Calculated properties

[DFT-r2SCAN] zinc blende SiGe, oxygen at an interstitial site adjacent to substitutional gallium on the silicon site, an ordered alloy, charge -1, Cs symmetry, atom: the defect's O, with 1 Si and 1 Ge as neighbours: bond angle Si-O-Ge = 138 degrees